Computed values

HSE06 run on InMoF6 [#148], Nb incorporated on the Mo sublattice, sublattice concentration 1/4 (remark: doubtful: two programs disagree under PBEsol) finished: total spin magnetic moment of the cell = 11 μ_B
BEEF-vdW run on Ga5NAs4 [Imm2] finished: density of states within about 0.2 eV of the Fermi energy = 0.017 states/eV per atom
HLE17 run on HgSnSe2 [#160] finished: computed direct gap E_g,dir = 0.721 eV
MS2 run on BiNbO4 [Cmc21], (110) surface, 11.3 Å film finished: computed E_g = 2.80 eV [measured: bulk BiNbO4 (phase not stated): band gap = 3.5 eV]